ordered Zr0.5Ti0.5Te2 [P2/m, No. 10], [010], [100] shear strain component = +1.8% / rVV10 / elastic strain energy 0.479 meV/atom / shear stress 0.287 GPa
Sc2LaNC2 [P-3m1, No. 164] / MACE-MPA-0 (machine-learned potential) (remark: without LO-TO splitting) / ω_max(Γ) 468 cm⁻¹